Calculated properties

PBEsol ΔSCF on r2SCAN geometries gives antisite gallium on the antimony sublattice next to antimony-site tellurium in zinc-blende GaSb (F-43m, no. 216) (charge -1, atom: Sb with 4 Ga at 2.64 to 2.69 Å, 4.3 Å from the defect) (remark: such values missed their lab check, which had only other elements; one k-point can split like atoms by about 0.3 eV) a ΔBE(Sb 3d) vs. defect-free bulk of -0.28 eV.